Computed values

[r2SCAN meta-GGA] LaWO3 (Pnma), (001) surface: ionization energy = 3.61 eV
[r2SCAN meta-GGA] Mo2SiO5 (No. 148): formation energy = -2.28 eV per atom
[DFT (PBEsol)] Ni2Pd3 (No. 129): volume = 13.0 Å³ per atom
[r2SCAN meta-GGA] Pt13Cu19 (No. 225): formation energy = -0.14 eV per atom
[PET-MAD, harmonic, on a structure that the potential relaxed and DFT didn't] Rh2SiSe5 (No. 10): lowest optical phonon at Γ (negative if imaginary) by a learned potential = 44 cm⁻¹, highest phonon at Γ without the LO shift by a learned potential = 427 cm⁻¹, lowest phonon among the waves that double the cell (negative if imaginary) by a learned potential = -17 cm⁻¹, most imaginary phonon (negative, or 0 if there is none) by a learned potential = -17 cm⁻¹, top of the phonon spectrum by a learned potential = 427 cm⁻¹
[r2SCAN+rVV10] CdAlGeAs3 (No. 9): density = 5.01 g/cm³, energy above competing phases = 18 meV/atom, cohesive energy = 3.33 eV/atom
[r2SCAN meta-GGA] LiCa6Ni3O12 (No. 1): formation energy = -2.33 eV per atom
[PBEsol+DMFT at 600 K with a fixed double counting, paramagnetic] Fe3TiN4 (No. 121): paramagnet's gap by DMFT = 0.0 eV, largest instantaneous local moment along one axis by DMFT = 2.76 μB, paramagnet's largest lasting local moment along one axis by DMFT = 2.25 μB
[a learned potential, on a structure that the potential relaxed and DFT didn't] AgAlTi2O6 (No. 2): volume by a learned potential, on a structure that it relaxed and DFT didn't = 11.97 Å³ per atom, formation energy by a learned potential, on a structure that it relaxed and DFT didn't = -2.813 eV per atom, energy above rivals by a learned potential, on a structure that it relaxed and DFT didn't = 50 meV per atom
[r2SCAN meta-GGA] Ca5Pm7Tl2Sn2N4 (No. 10), (100) facet: surface energy = 1.04 J/m²
[r2SCAN+rVV10] YBiCoS5 (No. 26): formation energy = -0.93 eV per atom
[r2SCAN meta-GGA] YMo (No. 129): volume = 22.9 Å³ per atom
[r2SCAN meta-GGA] α-moly disilicide (No. 139), (001) facet: work function = 4.58 eV; vs measured: MoSi2 (I4/mmm): work function = 4.73 eV
[r2SCAN+rVV10] magnesium telluride (MgTe) (No. 217), (411) facet: surface energy = 0.38 J/m²
[r2SCAN meta-GGA] Ba7Tc8O24 (No. 221): formation energy = -2.30 eV per atom
[r2SCAN meta-GGA] Cu9Ta16O48 (Fmmm): shear modulus = 104 GPa, Young's modulus = 267 GPa
[r2SCAN meta-GGA] InMo2N3 (No. 164): formation energy = -0.41 eV per atom
[r2SCAN+U] lanthanum nickel manganese oxide (La2NiMnO6) (No. 2): bulk modulus = 122 GPa
[DD-RSH-CAM with spin-orbit coupling] monoclinic gallium monotelluride (No. 12): calculated excess of the least direct gap over the band gap by DD-RSH-CAM = 0.01 eV
[r2SCAN+rVV10] FeCrTe5 (Pnnm): formation energy = -0.18 eV per atom
[r2SCAN+rVV10] Fe2Re4O16(S2)·12H2O (No. 2): volume = 11.9 Å³ per atom
[r2SCAN meta-GGA] GdIn3O6 (No. 54): volume = 13.8 Å³ per atom
[vdW-DF-cx] CdI2-type silicon(IV) sulfide (No. 164): density = 2.83 g/cm³, energy above competing phases = 23 meV/atom; vs measured: SiS2 (orthorhombic, Ibam): density = 2.04 g/cm³
[G0W0 from r2SCAN (with r2SCAN's spin-orbit coupling added)] TeS4O14 (P21/c): calculated least direct gap by G0W0 with spin-orbit coupling = 6.49 eV, calculated excess of the least direct gap over the band gap by G0W0 with spin-orbit coupling = 0.03 eV